{"formula": "CuCrO₂", "sg": "P6₃/mmc, hexagonal", "xc": "r2SCAN+U, quasi-harmonic to first order", "coefficient of linear thermal expansion (CLTE) in the c direction at 300 K from r2SCAN with a Hubbard U correction [10⁻⁶/K]": 0.6}